Computed values

PBEsol run on rhombohedral cesium iridium fluoride CsIrF6 (R-3m), uniaxial [0001] strain of +1.5% finished: near-EF spin polarization = -100 %, maximum local spin moment = 1.235 μB, E_strain = -0.048 meV per atom, uniaxial stress (tension positive) = 0.372 GPa
HSE06 run on tetragonal Ce-Cu-Pb compound CeCu2Pb2 (I4/mmm) finished: near-EF spin polarization = -1.27 %, maximum local spin moment = 1.016 μB
r2SCAN-L run on tetragonal Ta-Ti-V-Pd compound TaTiV2Pd12 (I4/mmm) (remark: doubtful: the average over energy may be far from the value at the Fermi level itself, and can even change the other way) finished: near-EF spin polarization = 67.74 %
r2SCAN run on Mg5Pd4Fe (P4/mmm) finished: near-EF spin polarization = -21.63 %, maximum local spin moment = 2.986 μB